formula, space group, case, method, remark, result
Co2C, Pnnm, "(001) surface, 4.3 Å film", GGA-PBEsol, -, density of electronic states g(E) within roughly 0.2 eV on either side of the Fermi level 1.207 states/eV per atom; spin polarization near the Fermi level -48.51 %; maximum atom-resolved spin moment 1.063 μB
YTi2Co2(100), No. 139, t_film = 4.1 Å, HSE, -, density of electronic states g(E) within roughly 0.2 eV on either side of the Fermi level 0.462 states/eV per atom
La8AgSn2(100), No. 12, t_film = 9.4 Å, r²SCAN, -, density of electronic states g(E) within roughly 0.2 eV on either side of the Fermi level 0.910 states/eV per atom
AlCu, -, "(010) film, about 8 Å thick (on the ordered crystal's own axes)", HISS, doubtful, density of electronic states g(E) within roughly 0.2 eV on either side of the Fermi level 0.287 states/eV per atom